Computed values

Compound, Space group, System, Theory, Remark, Result
"amorphous Si3N4 film surface with NH2 and NH site densities of 4.3 and 4.3 nm⁻², respectively", -, "bis(tert-butylimido)bis(dimethylamido)molybdenum adsorbed on a full inhibitor layer of acetic acid (bound by AcOH + NH2* → C2H3O2* + NH3; 4.3 per nm²), 1.16 nm² cell", transition-state theory on HSE06-D3(BJ)//r2SCAN+rVV10, not checked against measurements; crowded by its periodic images; one patch of a glass that a learned potential made; the slab has a lower form; with estimated vibrations, Arrhenius activation energy of molecular desorption (250 °C) 0.86 eV; log10 of the rate constant of molecular desorption in s⁻¹ (150 °C) 9.4; log10 of the rate constant of molecular desorption in s⁻¹ (250 °C) 11.4; log10 of the rate constant of molecular desorption in s⁻¹ (350 °C) 12.7
SiHN(CH3)2(ads) on TaSi2(10-12) with Si termination, -, -, r2SCAN+rVV10//rev-vdW-DF2, the same calculation in rev-vdW-DF2 missed its lab check, "formation energy (against CH4(g), NH3(g), SiH4(g) and H2(g)) 0.36 eV"
c-Si, -, "Ta interstitial, charge +2, spin 3/2, about Td symmetry, nucleus: Ta with 10 Si at 2.49 to 2.79 Å, part of the defect and with the most spin", PBEsol on HSE06 geometries, "transition-metal guests' couplings missed their lab check; sensitive to the k-mesh; the orbital term is left out, and may be large; the isotropic part lacks core polarization", axial ¹⁸¹Ta hyperfine coupling b (A∥ = a + 2b) 0.00 MHz
cubic Ir, Fm-3m, "freestanding 0.67-nm-thick (111)-oriented thin film, 3 atomic layers, with 7.8 F atoms/nm² adsorbed in an ordered layer on the top face", r2SCAN, -, height of F above the film's highest atom 1.93 Å; shortest distance from adsorbed F to Ir 1.93 Å
isolated slab with 5 metal-atom layers built from bulk antipolar Pbca Hf0.5Zr0.5O2 in the (011) orientation, -, "indexed on a 10.0 × 5.2 × 5.1 Å cell, Hf and Zr in alternate planes, bare", r2SCAN+rVV10, this method missed its lab check; it may have no barrier to the lower form; only metastable, change from the bulk in the spacing between cation layers 1 and 2 (counted from the face with the higher vacuum level) -9.8 %; change from the bulk in the spacing between cation layers 2 and 3 (counted from the face with the higher vacuum level) 1.1 %; change from the bulk in the spacing between cation layers 3 and 4 (counted from the face with the higher vacuum level) 2.5 %; change from the bulk in the spacing between cation layers 4 and 5 (counted from the face with the higher vacuum level) -9.1 %
α-cristobalite SiO2(101) slab with a surface concentration of 4.9 F atoms per nm², -, "ligand transfer F* + SiHCl(CH3)2 → Cl* + SiHF(CH3)2, which hands Cl to a top Si atom (originally bonded to 3 O and 1 F), 1.63 nm² cell", HSE06-D3(BJ)//r2SCAN+rVV10, not checked against measurements, "adsorption energy before reaction (negative if bound) -0.45 eV; reaction energy (from the separated reactants to the separated products) 0.12 eV; reaction energy (from the separated reactants to the adsorbed products, before desorption) -0.19 eV; desorption energy of the gaseous product 0.30 eV"
process CH3C(O)OOH + Ge(OH)(GeH3)2(SiH3) → CH3COOH + Ge(OH)(GeH3)2(OSiH3) in the aqueous phase, -, "undissociated molecules at 1 mol/L in pure water, no explicit solvent", LC-ωPBE-D3(BJ)/SMD//B3LYP-D4, checked against only a few measurements, Gibbs energy of reaction at 25 °C -441.3 kJ/mol
clean Cu(111) surface, -, "reaction HfCp2Me2 → Hf(C5H5)Me2* + C5H5* (HfCp2Me2 = bis(cyclopentadienyl)dimethylhafnium), 0.88 nm² cell, gas at 10 Pa", transition-state theory on optB88-vdW//r2SCAN+rVV10, "r2SCAN+rVV10 missed its lab check on sticking probabilities; crowded by its periodic images; the product can fall back, so it assumes a further step that takes 1 s; with estimated vibrations", "log10 of the net rate per site in s⁻¹, ignoring competing reactions (150 °C) -9.1; log10 of the net rate per site in s⁻¹, ignoring competing reactions (250 °C) -9.4; log10 of the net rate per site in s⁻¹, ignoring competing reactions (350 °C) -10.2; log10 of the net rate per site in s⁻¹, ignoring competing reactions (450 °C) -10.7"